Computed values

Task: estimate the r2SCAN meta-GGA result for Ba3CaOs2O9 in P-3m1.
Answer: formation energy -2.4 eV/atom

Task: estimate the r2SCAN meta-GGA result for RbKCuF6 in P312.
Answer: formation energy -2.1 eV/atom

Q: What does r2SCAN meta-GGA give for Ba3Au3Ga in C2/m?
A: The formation energy is -0.7 eV/atom.

Task: estimate the r2SCAN+rVV10 result for Ba3GeO in Pm-3m.
Answer: formation energy -1.5 eV/atom

Q: What does r2SCAN meta-GGA give for SrAuScSe3 in P21/m?
A: The formation energy is -1.6 eV/atom.

Q: What does r2SCAN meta-GGA give for Cu5GaGe in Cmcm?
A: The formation energy is 0.0 eV/atom.

Q: What does r2SCAN meta-GGA give for Ti4PtIn in C2/m?
A: The formation energy is -0.4 eV/atom.

Task: estimate the r2SCAN meta-GGA result for Ba2Zn3Ga in Fmmm.
Answer: formation energy -0.3 eV/atom